At the revPBE+D3(BJ) level, monoclinic Al3As2PO12 (C2, #5) (remark: doubtful: it includes the strain energy of another functional's geometry) shows an energy of mixing ΔE_mix (reference states: AlAsO4 and AlPO4, both in space group P3121) of 0.781 meV/atom.